We ran one-shot HSE06 on r²SCAN+rVV10 orbitals and geometries on a free-standing (112) slab of tetragonal (P42/nmc) Hf0.5Zr0.5O2 with 8 cation layers (indexing cell: 3.6 × 3.6 × 5.2 Å, cation order: alternating Hf/Zr planes, surface cell: 1×2, adsorbates: none) (remark: not checked against measurements) and found that its energy of the crystal that it was cut from relative to the bulk monoclinic (P21/c) phase is 125.9 meV per cation.
We ran r²SCAN+rVV10 on a freestanding (111)-oriented cubic Fm-3m ZrO2 thin film with a thickness of 5 cation layers (after adsorption of 2 H2O per 45 Å² on each of the two surfaces) (remark: not checked against measurements) and found that its energy of the crystal that it was cut from relative to the bulk monoclinic (P21/c) phase is 138.1 meV per cation.
We ran r²SCAN+rVV10 on an isolated slab with 2 metal-atom layers built from bulk ferroelectric Pca21 HfO2 in the (111) orientation (polar direction c, O → 2 F exchanges at a density of 4 per 45 Å² per surface, face signs follow the as-cut polarization) (remark: not checked against measurements) and found that its energy of the crystal that it was cut from relative to the bulk monoclinic (P21/c) phase is 44.8 meV per cation.